First-principles data

Compound	Symmetry	Method	Result
tetragonal Al1 Pt8	I4/mmm	r²SCAN	second-order elastic constant C11 377 GPa; second-order elastic constant C12 181 GPa; second-order elastic constant C13 229 GPa; second-order elastic constant C33 328 GPa; second-order elastic constant C44 99.4 GPa; second-order elastic constant C66 56.1 GPa
rhombohedral Fe3 Ni2 O24 P6 Ti1	R3	r²SCAN+U	second-order elastic constant C11 235 GPa; second-order elastic constant C12 110 GPa; second-order elastic constant C13 79.8 GPa; second-order elastic constant C33 193 GPa; second-order elastic constant C44 45.8 GPa; second-order elastic constant C14 0.9 GPa
Lu2Mo4O15	P21/c	r²SCAN	second-order elastic constant C11 86.1 GPa; second-order elastic constant C12 31.8 GPa; second-order elastic constant C13 23.4 GPa; second-order elastic constant C22 116 GPa; second-order elastic constant C23 48.2 GPa; second-order elastic constant C33 76.0 GPa
tetragonal Al4 Sc1 Y3	P4/mmm	r²SCAN	second-order elastic constant C11 90.0 GPa; second-order elastic constant C12 59.5 GPa; second-order elastic constant C13 57.2 GPa; second-order elastic constant C33 93.7 GPa; second-order elastic constant C44 74.7 GPa; second-order elastic constant C66 76.4 GPa
monoclinic Ca1 O6 V4	P21/m	r²SCAN+U	second-order elastic constant C11 302 GPa; second-order elastic constant C12 108 GPa; second-order elastic constant C13 137 GPa; second-order elastic constant C22 273 GPa; second-order elastic constant C23 122 GPa; second-order elastic constant C33 266 GPa
triclinic F12 Ni1 V2	P-1	r²SCAN+U+rVV10	second-order elastic constant C44 20.9 GPa; second-order elastic constant C55 20.3 GPa; second-order elastic constant C66 21.4 GPa; second-order elastic constant C14 -4.1 GPa; second-order elastic constant C15 -2.9 GPa; second-order elastic constant C16 -0.9 GPa
monoclinic Ag2 Se3 Te1 Y2	Cm	r²SCAN+rVV10	second-order elastic constant C11 105 GPa; second-order elastic constant C12 24.7 GPa; second-order elastic constant C13 46.8 GPa; second-order elastic constant C22 110 GPa; second-order elastic constant C23 40.7 GPa; second-order elastic constant C33 78.9 GPa
orthorhombic ordered Ta0.75Nb0.25	Cmcm	r²SCAN	second-order elastic constant C44 55.8 GPa; second-order elastic constant C55 57.7 GPa; second-order elastic constant C66 61.2 GPa
monoclinic In3 Mg1 Sr2	Cm	r²SCAN	second-order elastic constant C46 7.2 GPa
monoclinic Se3 V2	P21/m	r²SCAN	second-order elastic constant C44 48.0 GPa; second-order elastic constant C55 42.7 GPa; second-order elastic constant C66 43.3 GPa; second-order elastic constant C15 -0.1 GPa; second-order elastic constant C25 5.1 GPa; second-order elastic constant C35 7.8 GPa
tetragonal Gd1 Pd2 Si2	I4/mmm	r²SCAN	second-order elastic constant C11 211 GPa; second-order elastic constant C12 72.6 GPa; second-order elastic constant C13 117 GPa; second-order elastic constant C33 228 GPa; second-order elastic constant C44 73.1 GPa; second-order elastic constant C66 46.6 GPa
monoclinic Ba2BiTaO6	-	r²SCAN	second-order elastic constant C44 28.5 GPa; second-order elastic constant C55 68.7 GPa; second-order elastic constant C66 30.4 GPa; second-order elastic constant C15 7.7 GPa; second-order elastic constant C25 -15.9 GPa; second-order elastic constant C35 -11.6 GPa